α-cristobalite SiO₂(101) slab bearing 4.9 single silanols (≡Si-OH) per square nanometer of surface, band of the antisymmetric C-H stretch of CH3 bonded to Si (6 modes per cell) at the reacting site before the step O-SiMe3* + GaMe3 → O-GaMe2* + SiMe4 (earlier: SiMe3(NMe2) binds at O-H and loses NMe2 as HNMe2), in-plane cell area of 1.6 nm² by r2SCAN+rVV10 (remark: such values missed their lab check in r2SCAN+rVV10) -> harmonic vibrational frequency (intensity-weighted average) 3094 1/cm, anharmonicity-corrected wavenumber (Morse model) 2968 1/cm, harmonic vibrational frequency upon H-to-D isotopic substitution 2288 1/cm
elementary step Co(CH₂CCH₂)(CO)* + * → Co(CO)* + CH₂CCH₂* on Co(0001) by optB88-vdW//rev-vdW-DF2 (remark: the same calculation in rev-vdW-DF2 missed its lab check; the saddle has no imaginary mode on a rigid slab) -> Ea from the adsorbed reactant 0.63 eV
amorphous InGaZnO_x (In/Ga/Zn molar ratio 3/1/1), O atom (bonded to 2 In and 1 Ga; 3.11 Å from the defect) at an O vacancy holding one H (charge -1; as H on metal; the missing O was bonded to 2 In and 2 Zn; nearest metals Zn at 1.8 Å, Zn at 1.9 Å, In at 2.1 Å, In at 2.6 Å and Zn at 3.7 Å) by LAK on r2SCAN geometries (remark: such values missed their lab check; a learned potential made the glass; it may ionize in a larger cell; metals trap two of the electrons, and in HSE06 such forms are almost never as stable as charge +1) -> ¹⁷O quadrupole coupling C_Q (eQV_zz/h) 3.66 MHz
cod adsorbed on Al/Cu-terminated θ-CuAl2(101), cod: 1,5-cyclooctadiene by rev-vdW-DF2 -> change in zero-point energy upon adsorption 0.01 eV, net QTAIM charge on the adsorbate -0.05 e, Δφ on adsorption at 1.41 nm² per adsorbate -0.56 eV, highest-frequency harmonic mode of the adsorbate 3031 1/cm
hydrogen-passivated Ge(111) surface with one H per outermost Ge atom, C atom (in C3H9Si; bonded to 3 H and Si; one of 3 alike) of the adsorbed product of the step Ge-H* + SiMe3(NMe2) → Ge-SiMe3* + HNMe2, surface coverage 0.80 nm⁻² by HSE06 ΔSCF on r2SCAN+rVV10 geometries (remark: not checked against measurements; the product may have lower forms) -> ΔEB(C 1s) relative to C bound to one Si and 3 H in gaseous (CH3)3SiN(CH3)2 -0.97 eV
reaction of adsorbed SiH₄ with adsorbed Cl to form adsorbed SiH₃ and adsorbed HCl on the Si-terminated (110) facet of Mo₅Si₃ by rev-vdW-DF2 (remark: not checked against measurements) -> surface reaction energy ΔE, each adsorbate in its own cell 1.19 eV
tetragonal SrTiO3 (I4/mcm), Re on Ti's site, charge 0, spin 3/2, about C4h symmetry, nucleus: O with 1 Ti at 1.93 Å, 1 Re at 1.99 Å and 4 Sr at 2.78 to 2.80 Å, 1.99 Å from the atom with the most spin, mean of 6 alike by r2SCAN on HSE06 geometries (remark: some of the distortion may be the host's own) -> ¹⁷O nuclear quadrupole coupling e²Qq/h -2.55 MHz, net unpaired spin inside the atomic Voronoi polyhedron 0.095 electrons
clean Ir(111), N atom (in C2H6N; bonded to 2 C, and to 2 Ir of the surface) of the adsorbed product of the step Ti(NMe2)4 → Ti(NMe2)3* + NMe2*, surface coverage 0.98 nm⁻² by PBEsol ΔSCF on r2SCAN+rVV10 geometries (remark: not checked against measurements; the product may have lower forms) -> N 1s binding energy shift with respect to N bound to 2 C and one Ti in gas-phase TDMAT (work function of the adsorbate-free surface added) 1.55 eV
θ-Al2O3 (C2/m), vacancy of O next to a vacancy of O, charge -1, spin 1/2, on the O site with 3 Al at a mean 1.83 Å and the O site with 3 Al at a mean 1.79 Å, about C1 symmetry, nucleus: O with 4 Al at 1.84 to 2.00 Å, 4.42 Å from the atom with the most spin by hybrid DFT (HSE06) -> ¹⁷O A-tensor eigenvalue of smallest magnitude -39.2 MHz, ¹⁷O HFC principal value Aii (second largest in magnitude) -39.6 MHz, ¹⁷O A-tensor eigenvalue of largest magnitude -49.5 MHz, core correction A1c to the ¹⁷O Fermi-contact hyperfine coupling 1.83 MHz
zinc-blende BP (F-43m), interstitial Mn by r2SCAN with HSE06 band edges (remark: a lower state may be missing; such peaks were too low in GaN) -> vertical emission energy for radiative hole capture by the -1 state 1.38 eV
HfO2 (Pca21), W on Hf's site, charge -3, spin 1/2, about C1 symmetry, nucleus: O with 1 W at 2.03 Å and 3 Hf at 2.04 to 2.86 Å, 2.03 Å from the atom with the most spin by r2SCAN on HSE06 geometries (remark: the electron may be partly the host's own; in a test radical the isotropic part was over 25% off the all-electron value) -> ¹⁷O hyperfine coupling (Axx + Ayy + Azz)/3 -4.00 MHz, A_dip(¹⁷O) (A∥ = A_iso + 2A_dip) -6.73 MHz
Hf on Si's site near the interface of Hf0.5Zr0.5O2/SiO2 on Si(001), 2.5 Å into the amorphous SiO2 from interface 2, the first interface of SiO2 with Hf0.5Zr0.5O2, at a site bonded to 4 O, Fermi level at the VBM of Si, against hcp Hf and Si by DFT (r2SCAN) (remark: one site in one model; not converged with the cell's size; not checked against measurements) -> E_form(q = 0) -0.91 eV
monoclinic zirconia, La(Zr), spin-polarized, total moment 2 μB at charge state +1 and 1 μB at charge state 0 by HISS (remark: the same atoms are lower as another defect) -> offset ΔQ of the potential energy curve minima for charge states +1 and 0 2.55 amu^½ Å, max. atomic displacement, +1/0 0.23 Å
a-In-Ga-O (cation ratio In:Ga = 3:1), O atom (neighbours In at 2.07 Å (which has 6 O), In at 2.09 Å (6 O), In at 2.19 Å (6 O)), pristine, quenched model 8, 1 eV broadening, energies calibrated against the measured ZnO peak by LAK with a full core hole on r2SCAN geometries (remark: such values missed their lab check; a learned potential made the glass) -> O K-edge onset energy (σ = 0.25 Mb) 530.85 eV, centroid energy of the O K-edge absorption spectrum between 528 and 548 eV 538.37 eV, location of the 1st of 4 maxima in the O K-edge absorption cross-section 532.4 eV, position of the 2nd of 4 oxygen K-edge absorption peaks 538.3 eV, energy of the 3rd of 4 peaks in the O K-edge XAS spectrum 544.7 eV, O K-edge XAS peak position (4th of 4 peaks) 546.6 eV
iridium monosilicide (Pnma, orthorhombic), MnP-type, b < a < c, (001)[010] shear, all other stress components relaxed by RPBE -> true shear stress at a shear strain of 1.4% 1.61 GPa, true shear stress at a shear strain of 3.5% 4.01 GPa, true shear stress at a shear strain of 7% 7.89 GPa, true shear stress at a shear strain of 10.5% 11.4 GPa, true shear stress at a shear strain of 12.2% 12.6 GPa, true shear stress at a shear strain of 13.1% 12.4 GPa
amorphous Al2SiO5, reaction Al-O + HCl → Al-Cl + H-O of one molecule with one Al-O bond, at one 1.91 Å bond picked as typical, with the attacked Al bonded to 6 O, and the leaving O to 3 Al at angles of 95° and 164° to the bond, in the product by r2SCAN+rVV10 (remark: a learned potential made the glass; other bonds change too; the molecule falls apart with no barrier) -> Al–O distance (attacked atom to leaving atom) 3.31 Å, internuclear distance r between the attacked aluminum and the chlorine of the attacking molecule 2.35 Å, distance between the Cl of the molecule and the transferred H 2.34 Å, distance between the leaving O and the transferred H 0.97 Å